When Ba3MgAu5 (Pmmn, #59) (element: Au) is calculated with r²SCAN, the quadrupolar splitting in the ¹⁹⁷Au Mössbauer spectrum is 3.46 mm/s.